Within r2SCAN+rVV10, C14H16N10O8S2 (P-1, triclinic) is found to have a distance to the next valence band of 0.03 eV.

elpasolite BiCs2F6Na was studied in DFT-r2SCAN, where its distance to the next valence band equals 1.79 eV.

Within r2SCAN+rVV10, ordered Na2Se0.5S0.5 (I4_1/amd, tetragonal) is found to have a distance to the next valence band of 0.00 eV.

HoTmAg2Te4 (Cmm2) was studied in r2SCAN+rVV10, where its distance to the next valence band equals 0.16 eV.

Within DFT-r2SCAN, S3ScTb (Pnma, orthorhombic) is found to have a distance to the next valence band of 0.09 eV.

CeCsFS2 (P2_1/m, monoclinic) was studied in r2SCAN+rVV10, where its distance to the next valence band equals 0.03 eV.

Within r2SCAN+rVV10, RaHoAgS3 (C2/m) is found to have a distance to the next valence band of 0.44 eV.

Within r2SCAN+rVV10, C12H8O3S (P-1) is found to have a distance to the next valence band of 0.00 eV.

Within r2SCAN+rVV10, Sc3AlTe6 (Cmc21) is found to have a distance to the next valence band of 0.17 eV.

Within DFT-r2SCAN, Pr2(CN2)NBr (Cmmm) is found to have a distance to the next valence band of 0.43 eV.

S2ScTl (R-3m, rhombohedral) was studied in DFT-r2SCAN, where its distance to the next valence band equals 0.90 eV.

BiNa2S4Sc (P2/m, monoclinic) was studied in DFT-r2SCAN, where its distance to the next valence band equals 0.66 eV.